Task: estimate the HSEsol result for CsNa₂P (space group R3̄m).
Answer: calculated smallest direct gap 0.834 eV and hole mass (harmonic mean over directions) 0.412 m_e

Q: What does r²SCAN give for CaAuBi (space group P6₃mc) (-1.5% biaxial strain in the (0001) plane)?
A: The strain normal to the (0001) plane is 1.450 %.

Task: estimate the GGA-PBEsol result for SrO6Br2 (space group C2/c).
Answer: static permittivity 8.6

Task: estimate the v2-sregTM result for Nd₂Ru₂Al₂C (space group C2/m).
Answer: net moment 0.91 μB/atom